DFT results

r²SCAN predicts that the neutral Nb vacancy in monoclinic LiNbO2 (Cm) (Nb-rich) has a formation energy of 1.15 eV.
GGA-PBEsol gives orthorhombic Fe2GeO5 (Pnma) a formation energy of -1.37 eV per atom.
r²SCAN+rVV10 gives the (01-12) surface of La8SiTe4S3 (R-3m) a surface energy of 0.72 J/m².
HSE gives trigonal Na4Sn3GeP4 (P3m1) a calculated least direct gap of 1.70 eV.
HSE gives orthorhombic Y2TeO6 (P212121) a calculated least direct gap of 5.30 eV and a calculated band gap with spin-orbit coupling of 5.26 eV.
r²SCAN gives TlGaO2 (P21/m) a magnetic moment of 0.00 μB per atom.
r²SCAN+D4 predicts that monoclinic CuAlO(OH)2 (P21) has a formation energy of -1.67 eV per atom.
r²SCAN predicts that B2CN2 (P3m1) has a bulk modulus of 400 GPa.
r²SCAN gives the (331) surface of Ni17B8 (Fm-3m) (no spin) a surface energy of 2.12 J/m².
r²SCAN gives tetragonal CmSiO4 (I41/amd) a largest atomic moment of 6.04 μB, a magnetisation of 0.91 T, a size of the spin polarisation at Fermi level of 100 % and a lead of parallel spins over the best other order of 82 meV per magnetic atom.
r²SCAN+U gives monoclinic Li4Mn11O24 (C2/m) (remark: the magnetic order is undecided) a largest atomic moment of 2.69 μB, a magnetisation of 0.94 T and a lead of parallel spins over the best other order of 0.0 meV per magnetic atom.
r²SCAN gives tetragonal Ba2TmCu3O6 (P4/mmm) (remark: 4f moments left out) a magnetic moment of 0.00 μB per atom.
HSE06 (on a learned potential's structures, which DFT didn't relax again where its forces were small, with any size correction from that potential's own relaxations, and in HSE06's lattice) gives M'-YTaO4 (P2/c) (ion: Cu, by: interstitial, directions: 1) a migration barrier for interstitial Cu along the easiest path, by HSE06 of 0.59 eV.
r²SCAN predicts that cubic RhAl (P213) has a calculated band gap of 0.00 eV.
r²SCAN gives orthorhombic KMgB3O6 (C2221) a formation energy of -2.59 eV per atom.
HSE predicts that tetragonal HgF2 (P42/mnm) has a calculated least direct gap of 3.53 eV, a calculated band gap with spin-orbit coupling of 3.26 eV, a density of 7.49 g/cm³ and an energy above competing phases of -232 meV/atom.
r²SCAN gives Fe2Pt (P4/mmm) a magnetic moment of 2.13 μB per atom.
r²SCANh gives triclinic In2Ga13RhO24 (P1) a calculated band gap of 2.73 eV.
r²SCAN gives ScNi4Si (P-6m2) a density of 6.72 g/cm³, an energy above competing phases of 100 meV/atom, a cohesive energy of 5.03 eV/atom and a states at Fermi level of 0.54 per eV per atom.
r²SCAN gives VFe3B4 (Pmmn) a density of 6.54 g/cm³, an energy above competing phases of 34 meV/atom, a cohesive energy of 5.84 eV/atom and a states at Fermi level of 0.44 per eV per atom.
r²SCAN+rVV10 gives fcc Sr a formation energy of 0.00 eV per atom.
HSE predicts that tetragonal Cd3BeS4 (I-42m) has a calculated band gap of 2.71 eV.
r²SCAN gives KPt6Si4 (P6/mmm) a volume of 18.4 Å³ per atom.
r²SCAN+rVV10 gives tetragonal Hf9PdZn3Pb (P4mm) an elongation of the equilibrium shape of 1, a flatness of the equilibrium shape of 1.53, a share of the equilibrium shape on its main form of face of 31 %, a mean surface energy of the equilibrium shape of 1.81 J/m², a formation energy of a 5 nm particle of 0.044 eV per atom and a sphericity of the equilibrium shape of 0.91.
r²SCAN gives hexagonal NbS (P-6m2) (face: (0 0 1)) (remark: with most of the surface rearranged) a mean surface energy of the equilibrium shape of 1.07 J/m², a share of the equilibrium shape on its main form of face of 64 %, a flatness of the equilibrium shape of 1, an elongation of the equilibrium shape of 1.11, a sphericity of the equilibrium shape of 0.96 and a formation energy of a 5 nm particle of -0.938 eV per atom.
r²SCAN gives tetragonal Nb2N3 (P-4m2) a calculated band gap of 0.00 eV.
r²SCAN+rVV10 predicts that a (010) slab of orthorhombic SnO (Cmcm) has a surface energy of 0.10 J/m².
r²SCAN gives hexagonal CsNdS2 (P63/mmc) a volume of 31.4 Å³ per atom.
r²SCAN predicts that monoclinic Li8Sr3Ca3Si4N12 (P2) has a volume of 11.7 Å³ per atom.
HSE predicts that tetragonal LiY2I3 (I4/mmm) has a calculated least direct gap of 1.19 eV.
r²SCAN gives a (001) slab of monoclinic CaAl3SiN5 (P21) a surface energy of 1.86 J/m².
HSE gives tetragonal Mn4VN5 (I-4) a calculated band gap of 0.38 eV.